Compound	Symmetry	Functional	Result
GaPSe4	C222_1	r²SCAN+rVV10	main component V_zz of the EFG tensor at Ga -4.32 ×10²¹ V/m²; EFG asymmetry parameter η at the Ga site 0.47; size of the Ga NMR quadrupolar coupling C_Q 17.9 MHz; highest Ga NQR frequency 9.25 MHz; main component V_zz of the EFG tensor at P -0.58 ×10²¹ V/m²; EFG asymmetry parameter η at the P site 0.53
CuFe2InSe4	I-42m	r2SCAN	main component V_zz of the EFG tensor at Cu -1.01 ×10²¹ V/m²; EFG asymmetry parameter η at the Cu site 0.00; size of the Cu NMR quadrupolar coupling C_Q 5.38 MHz; highest Cu NQR frequency 2.69 MHz; main component V_zz of the EFG tensor at Fe 16.2 ×10²¹ V/m²; EFG asymmetry parameter η at the Fe site 0.00
RhPdGa2	P4/mmm	r2SCAN	main component V_zz of the EFG tensor at Ga -3.15 ×10²¹ V/m²; EFG asymmetry parameter η at the Ga site 0.99; size of the Ga NMR quadrupolar coupling C_Q 13.0 MHz; highest Ga NQR frequency 7.50 MHz
La2B2C3	C2/m	r2SCAN	main component V_zz of the EFG tensor at La 7.29 ×10²¹ V/m²; EFG asymmetry parameter η at the La site 0.23; size of the La NMR quadrupolar coupling C_Q 36.3 MHz; highest La NQR frequency 7.74 MHz; main component V_zz of the EFG tensor at B -3.12 ×10²¹ V/m²; EFG asymmetry parameter η at the B site 0.07